hydrogen interstitial defect in a-Ga-Zn-O, Ga/Zn = 2/1, average over sites
functional: HISS
remark: a learned potential made the glass; not checked against measurements; some of its traps are shallow in r2SCAN, and may ionise in a larger cell
reaction energy ΔE for converting the hydride to OH beside two trapped electrons in the -1 charge state: -0.04 eV

hydrogen interstitial (H_i) in a-In-Ga-Zn-O with In:Ga:Zn = 2:2:1, average over sites
functional: HISS
remark: a learned potential made the glass; not checked against measurements; some of its traps are shallow in r2SCAN, and may ionise in a larger cell
reaction energy ΔE for converting the hydride to OH beside two trapped electrons in the -1 charge state: -0.40 eV

hydrogen interstitial (H_i) in a-In-Ga-Zn-O with In:Ga:Zn = 1:3:2, average over sites
functional: HISS
remark: a learned potential made the glass; not checked against measurements; some of its traps are shallow in r2SCAN, and may ionise in a larger cell
reaction energy ΔE for converting the hydride to OH beside two trapped electrons in the -1 charge state: -0.24 eV

hydrogen interstitial defect in a-In-Ga-O, In/Ga = 1/5, average over sites
functional: DD-PBE0
remark: a learned potential made the glass; not checked against measurements; some of its traps are shallow in r2SCAN, and may ionise in a larger cell
reaction energy ΔE for converting the hydride to OH beside two trapped electrons in the -1 charge state: -0.26 eV

hydrogen interstitial (H_i) in a-In-Ga-Zn-O with In:Ga:Zn = 3:1:2, average over sites
functional: HSE
remark: a learned potential made the glass; not checked against measurements; some of its traps are shallow in r2SCAN, and may ionise in a larger cell
reaction energy ΔE for converting the hydride to OH beside two trapped electrons in the -1 charge state: -0.24 eV

H interstitial defect in a low-density amorphous InGaZnO4 network (5.53 g cm⁻³), average over sites
functional: HISS
remark: a learned potential made the glass; not checked against measurements; some of its traps are shallow in r2SCAN, and may ionise in a larger cell
reaction energy ΔE for converting the hydride to OH beside two trapped electrons in the -1 charge state: -0.29 eV

hydrogen interstitial defect in a-In-Ga-O, In/Ga = 1/2, average over sites
functional: DD-PBE0
remark: a learned potential made the glass; not checked against measurements; some of its traps are shallow in r2SCAN, and may ionise in a larger cell
reaction energy ΔE for converting the hydride to OH beside two trapped electrons in the -1 charge state: -0.31 eV

interstitial H in amorphous In-Ga-Zn oxide (In:Ga:Zn = 3:2:1), mean over sites
functional: DD-PBE0
remark: a learned potential made the glass; not checked against measurements; some of its traps are shallow in r2SCAN, and may ionise in a larger cell
reaction energy ΔE for converting the hydride to OH beside two trapped electrons in the -1 charge state: -0.43 eV